Simulation summary

According to r²SCAN, Li5ScCl8 (space group Cmmm) has a ΔH_f of -2.17 eV per atom.
At the r²SCAN level, Mg2Si2SbP3 (space group C2) shows a ΔH_f of -0.39 eV per atom.
According to r²SCAN+rVV10, HfZr3Se6 (space group C2/m) has a ΔH_f of -1.56 eV per atom.
According to r²SCAN, Ti6N5 (space group C2/m) has a ΔH_f of -1.85 eV per atom.
According to r²SCAN, Sc2Zr2Co2In5 (space group P2/m) has a ΔH_f of -0.43 eV per atom.
At the r²SCAN level, Ba3PdIn2 (space group C2/c) shows a ΔH_f of -0.54 eV per atom.
According to r²SCAN, RbSc5S8 (space group C2/m) has a ΔH_f of -2.16 eV per atom.
According to r²SCAN, RbO2 (space group Immm) has a ΔH_f of -0.94 eV per atom. Experimentally, RbO2 (I4/mmm) has a formation enthalpy of -278.7 kJ/mol (298 K).
According to r²SCAN, Mn3CoGe4 (space group R3) has a ΔH_f of -0.04 eV per atom.
At the r²SCAN+rVV10 level, PtSnSi (space group P4/nmm) shows a ΔH_f of -0.38 eV per atom.
According to r²SCAN+U, NiFe2O4 (space group P4122) has a ΔH_f of -1.60 eV per atom. Experimentally, NiFe2O4 (trevorite, Fd-3m) has a formation enthalpy of -258.1 kcal/mol.
According to r²SCAN, Ca2ScRuO6 (space group P2_1/c) has a ΔH_f of -2.77 eV per atom.